Calculated properties

Pyridine adsorbed on β-Si3N4(0001) with 6.0 OH and 6.0 NH per nm² (1.50 nm² cell, gas at 10 Pa) was studied in transition-state theory on ωB97M-V//r2SCAN+rVV10 (remark: not checked against measurements; the slab has a lower form), where its log10(θ) at adsorption-desorption equilibrium for the intact molecule, 250 °C, reactions ignored equals -5.5. Tricarbonyl(cycloheptatriene)molybdenum adsorbed on a full inhibitor layer of trimethoxy(propyl)silane (bound by Si(nPr)(OMe)3 + H* → SiC5H13O2* + CH4O; 2.8 per nm²) on amorphous SiO2 with 4.1 OH per nm² (1.45 nm² cell, gas at 10 Pa) was studied in transition-state theory on ωB97M-V//r2SCAN+rVV10 (remark: not checked against measurements; one patch of a glass that a learned potential made; the slab has a lower form; with estimated vibrations), where its log10(θ) at adsorption-desorption equilibrium for the intact molecule, 250 °C, reactions ignored equals -8.6. Trichloro(cyclopentadienyl)hafnium adsorbed on a full inhibitor layer of (dimethylamino)trimethylsilane (bound by SiMe3(NMe2) → SiC5H14N* + ½ H2; 1.9 per nm²) on Ru(0001) (clean surface) (lateral cell area 1.57 nm², under 10 Pa of gas) was studied in transition-state theory on optB88-vdW//r2SCAN+rVV10 (remark: not checked against measurements; it binds more strongly between the inhibitors; rates may be too high at low temperature; with estimated vibrations), where its log10(θ) at adsorption-desorption equilibrium for the intact molecule, 250 °C, reactions ignored equals -8.6. NH3 adsorbed on a full inhibitor layer of butanethiol (bound by BuSH → C4H9* + S* + ½ H2; 2.7 per nm²) on W(110) (clean surface) (lateral cell area 1.48 nm², under 10 Pa of gas) was studied in transition-state theory on rev-vdW-DF2//r2SCAN+rVV10 (remark: r2SCAN+rVV10 missed its lab check on layers' densities and losses; includes a rearrangement of the surface), where its log10(θ) at adsorption-desorption equilibrium for the intact molecule, 250 °C, reactions ignored equals -10.4. Within transition-state theory on r2SCAN+rVV10, diethyl disulfide adsorbed on amorphous HfO$_{2}$ with 6.7 OH/nm² (lateral cell area 1.19 nm², under 10 Pa of gas) (remark: not checked against measurements; one patch of a glass that a learned potential made) is found to have a log10(θ) at adsorption-desorption equilibrium for the intact molecule, 250 °C, reactions ignored of -2.0.